compound, case, method, remark, initial-state ΔBE(O 1s) vs. the O mean in the defect-free film [eV], "O 1s binding energy shift in the initial-state approximation, relative to the same atom without the defect [eV]"
low-density amorphous InGaZnO4 (4.75 g/cm³), "O atom (bonded to 2 In and 1 Ga; 3.31 Å from the defect) at interstitial H (charge -1; as a hydroxyl; nearest metals In at 2.6 Å, Zn at 2.7 Å, In at 2.7 Å, Ga at 3.0 Å and Ga at 3.1 Å)", r2SCAN, "not checked against measurements; a learned potential made the glass; metals trap two of the electrons, and in HSE06 such forms are almost never as stable as charge +1; without the cell's charged background, about 0.2 eV higher per unit of positive charge; with the core hole its sign may differ", -0.07, -0.24